Computed values

PET-OMat-S (machine-learned potential) gives Al$_{3}$In$_{9}$S$_{14}$ in Pm (remark: doubtful: the cell and its end members may not have kept one structure) a ΔH$_{mix}$ relative to In$_{6}$S$_{7}$ (P21/m) and Al$_{6}$S$_{7}$ (P21/m) of 8.976 meV/atom. DFT-r2SCAN gives Al$_{9}$In$_{3}$S$_{14}$ in Pm (remark: doubtful: it includes the strain energy of another functional's geometry) a ΔH$_{mix}$ relative to In$_{6}$S$_{7}$ (P21/m) and Al$_{6}$S$_{7}$ (P21/m) of -8.193 meV/atom.